First-principles data

DFT-r2SCAN predicts that Mg2CuIn in P63/mmc has a states at the Fermi level of 0.26 per eV per atom. DFT-r2SCAN gives Ga₂ZnAu₂Y in P-3m1, no. 164 an electrons per atom (filled shells, Y 4d) of 2.2, a band centre from the Fermi level (filled shells, Y 4d) of -2.57 eV, an electrons per atom (filled shells, Au 5d) of 9.6, a band centre from the Fermi level (filled shells, Au 5d) of -5.40 eV, an electrons per atom (filled shells, Zn 3d) of 10 and a band centre from the Fermi level (filled shells, Zn 3d) of -7.79 eV. DFT-r2SCAN predicts that Ru₂SrBa₃O₉ in P-3m1, no. 164 has a field gradient Vzz (Sr) of -4.75 ×10²¹ V/m², a field gradient's asymmetry (Sr) of 0.00, a quadrupole coupling size (Sr) of 35.1 MHz, a highest NQR line (Sr) of 5.84 MHz, a field gradient Vzz (Ru) of -0.92 ×10²¹ V/m² and a field gradient's asymmetry (Ru) of 0.00. DFT-r2SCAN predicts that GaZnCa₂ in P4/mmm, no. 123 has a mean Bader charge (Ca) of 1.30 e, a mean Bader charge (Zn) of -1.10 e and a mean Bader charge (Ga) of -1.50 e. DFT-r2SCAN gives EuGa2 in P6/mmm a log moment slope with log volume of 0.03 and a hydrostatic bulk modulus of 48.6 GPa. DFT-r2SCAN gives Mg2Au in Pnma a colour CIELAB (L*) of 91, a colour CIELAB (a*) of -1, a colour CIELAB (b*) of 4 and a colour CIELAB (C*) of 4. r2SCAN+rVV10 gives Cu₂LaSb₂O₄Se₂ in I4/mmm, no. 139 an elastic constant (C11) of 148 GPa, an elastic constant (C12) of 65.3 GPa, an elastic constant (C13) of 35.1 GPa, an elastic constant (C33) of 91.3 GPa, an elastic constant (C44) of 26.1 GPa and an elastic constant (C66) of 64.6 GPa. DFT-r2SCAN gives AlGa₂AgSr in I-4m2, no. 119 an energy of formation of -0.41 eV per atom. r2SCAN+rVV10 shifted to the HSE06 gap predicts that AuK₃I₂ in Immm, no. 71 has an onset of direct absorption at 1 per μm of 3.99 eV, a calculated onset above band gap of 0.03 eV, an onset of direct absorption at 10 per μm of 3.99 eV, a direct absorption at 589 nm of 0.00 per μm and an efficiency of an ideal solar cell 0.5 μm thick by direct absorption of 0.0 %. DFT-r2SCAN predicts that EuV2PoO8 in I-4m2 has a volume of 13.9 Å³ per atom. GW (G0W0@r2SCAN) predicts that Cs2KMoF6 in Fm-3m has a calculated band gap of 5.96 eV. r2SCAN+rVV10 gives C₄H₄ClN₃ in P2₁/c, no. 14 an elastic constant (C11) of 16.5 GPa, an elastic constant (C12) of 6.6 GPa, an elastic constant (C13) of 8.9 GPa, an elastic constant (C22) of 14.4 GPa, an elastic constant (C23) of 21.8 GPa and an elastic constant (C33) of 40.8 GPa. DFT-r2SCAN gives DyPdGa in Pnma a width of hyperbolic range of 0.00 eV and a mean interband ε2 from 800 to 2500 nm of 43. DFT-r2SCAN gives GdTl in P4/mmm a plasma frequency of 4.06 eV, a rms Fermi velocity of 5.25 ×10⁵ m/s, a resistivity times mean free path of 18.2 ×10⁻¹⁶ Ω m², a lowest plasma frequency of 2.01 eV, a highest plasma frequency of 4.76 eV and a resistivity times mean free path along best axis of 13.4 ×10⁻¹⁶ Ω m². DFT-r2SCAN predicts that Ga₃Ag₆Ba₂ in P-62m, no. 189 has a reflectance (450 nm) of 61 %, a reflectance (550 nm) of 67 %, a reflectance (633 nm) of 65 % and a reflectance (650 nm) of 64 %. r2SCAN shifted to the HSE06 gap predicts that Li3AlH6 in P21/c has an onset of direct absorption at 1 per μm of 5.33 eV, a calculated onset above band gap of 0.89 eV, an onset of direct absorption at 10 per μm of 5.78 eV, a direct absorption at 589 nm of 0.00 per μm and an efficiency of an ideal solar cell 0.5 μm thick by direct absorption of 0.0 %. DFT-r2SCAN gives NbTaTi₂C₄ in P2/m, no. 10 a colour CIELAB (L*) of 64, a colour CIELAB (a*) of 2, a colour CIELAB (b*) of -9 and a colour CIELAB (C*) of 9. r2SCAN+rVV10 predicts that Nb2Se2ICl in Imm2 has a volume of 24.2 Å³ per atom. DFT-r2SCAN gives MoPa₂PbO₈ in Cmmm, no. 65 an energy of formation of -2.85 eV per atom. DFT-HSE06 gives RuNiLaRaO₆ in I-4, no. 82 a sizes of the largest moments within atomic spheres (Ni) of 1.72 μB, a sizes of the largest moments within atomic spheres (Ru) of 1.62 μB and a sizes of the largest moments within atomic spheres (O) of 0.18 μB. r2SCAN+rVV10 predicts that Tb₂SiI₂ in P-3m1, no. 164 has an energy of formation of -1.35 eV per atom. DFT-r2SCAN gives AlIn₅Mg₄ in P4/m, no. 83 a unscreened plasma energy of free electrons of 8.02 eV, a least unscreened plasma energy over polarisations of 7.88 eV, a lowest plasmon of 11.69 eV, a plasmonic quality −ε1/ε2 at 633 nm of 1.6, a sunlight absorbed by an opaque piece of 14 % and a daylight through a 10 nm film of 13 %. r2SCAN+rVV10 predicts that HgSr₂Br₆ in P2₁/c, no. 14 has a volume of 30.3 Å³ per atom. DFT-r2SCAN gives LaK₃F₇ in Cm, no. 8 a mean Bader charge (K) of 0.90 e, a mean Bader charge (La) of 2.33 e and a mean Bader charge (F) of -0.72 e. DFT-r2SCAN gives Ir₂La₂Ca in P4/mbm, no. 127 an absorption of a small sphere in water (400 to 700 nm) of 12 μm²/μm³ and an absorption of a small sphere in water (700 to 1350 nm) of 3.9 μm²/μm³. r2SCAN+rVV10 predicts that MnCsS₂ in C2/m, no. 12 has a mean Bader charge (Cs) of 0.83 e, a mean Bader charge (Mn) of 1.17 e and a mean Bader charge (S) of -1.00 e. DFT-r2SCAN predicts that RbNpP₂O₈ in C2/m, no. 12 has a magnetisation of 0.11 T. DFT-r2SCAN predicts that BiYO₂F₂ in P-4m2, no. 115 has a field gradient Vzz (Y) of 0.78 ×10²¹ V/m², a field gradient's asymmetry (Y) of 0.00, a field gradient Vzz (Bi) of 4.41 ×10²¹ V/m², a field gradient's asymmetry (Bi) of 0.00, a quadrupole coupling size (Bi) of 45.0 MHz and a highest NQR line (Bi) of 7.50 MHz. r2SCAN+rVV10 predicts that C₁₁H₁₆BrClNOPt in P-1, no. 2 has a field gradient Vzz (Cl) of 17.2 ×10²¹ V/m², a field gradient's asymmetry (Cl) of 0.10, a quadrupole coupling size (Cl) of 34.0 MHz and a highest NQR line (Cl) of 17.0 MHz. DFT-r2SCAN predicts that SnAgTb in P6₃mc, no. 186 has an electrons per atom (filled shells, Tb 5d) of 2.2, a band centre from the Fermi level (filled shells, Tb 5d) of -2.56 eV, an electrons per atom (filled shells, Ag 4d) of 9.7, a band centre from the Fermi level (filled shells, Ag 4d) of -5.57 eV, an electrons per atom (filled shells, Sn 5s) of 1.4 and a band centre from the Fermi level (filled shells, Sn 5s) of -7.97 eV. DFT-r2SCAN gives Na2BiNpO6 in P21/c an electrons per atom (filled shells, Np 5f) of 3.5, a band centre from the valence band top (filled shells, Np 5f) of -2.70 eV, an electrons per atom (filled shells, O 2p) of 4.7 and a band centre from the valence band top (filled shells, O 2p) of -2.77 eV. DFT-r2SCAN predicts that Zr3VFe8 in R3m has a nearest neighbours (Fe–Fe) of 2.45 Å, a nearest neighbours (Zr–Fe) of 2.84 Å and a nearest neighbours (V–Fe) of 2.87 Å.